Calculated properties

Crystal & Space group & Case & Functional & Strain energy [meV/atom] & Longitudinal stress in uniaxial tension (+) or compression (−) [GPa] \\
\hline
half-Heusler LiZnAs & F-43m & +2% uniaxial strain along [110] & DFT-PBEsol & 1.913 & 2.108 \\